With r2SCAN+rVV10, we obtain for monoclinic Np1 Se4 Tl3 (C2/c) an average Bader charge of Tl of 0.58 e, an average Bader charge of Np of 1.88 e and an average Bader charge of Se of -0.91 e. Calculations on tetragonal F6 K1 Nb1 (P42/mcm) with r2SCAN meta-GGA yield an average Bader charge of K of 0.93 e, an average Bader charge of Nb of 3.17 e and an average Bader charge of F of -0.68 e. Calculations on triclinic C6H12K2MnN8O16 (P-1) with r2SCAN+U+rVV10 yield an average Bader charge of K of 0.89 e, an average Bader charge of Mn of 1.62 e, an average Bader charge of C of 0.89 e, an average Bader charge of O of -0.91 e, an average Bader charge of N of -0.21 e and an average Bader charge of H of 0.63 e. Calculations on monoclinic Se6 Ta2 Zr1 (C2/m) with r2SCAN+rVV10 yield an average Bader charge of Zr of 1.92 e, an average Bader charge of Ta of 1.76 e and an average Bader charge of Se of -0.91 e. Calculations on PtCu2Sn4 (R-3m) with r2SCAN meta-GGA yield an average Bader charge of Pt of -1.14 e, an average Bader charge of Cu of -0.20 e and an average Bader charge of Sn of 0.38 e. Calculations on hexagonal C2 Ge1 Sb1 Ta4 (P-6m2) with r2SCAN meta-GGA yield an average Bader charge of Ta of 1.48 e, an average Bader charge of Ge of -1.03 e, an average Bader charge of C of -2.01 e and an average Bader charge of Sb of -0.86 e. With r2SCAN+rVV10, we obtain for C20H20Cl14Hg3N4 (P-1) an average Bader charge of N of -1.37 e, an average Bader charge of H of 0.23 e, an average Bader charge of Hg of 0.87 e, an average Bader charge of C of 0.24 e and an average Bader charge of Cl of -0.47 e. Calculations on monoclinic Ba1 Br6 Cs2 Hg1 (P21/c) with r2SCAN+rVV10 yield an average Bader charge of Cs of 0.86 e, an average Bader charge of Ba of 1.54 e, an average Bader charge of Hg of 0.82 e and an average Bader charge of Br of -0.68 e.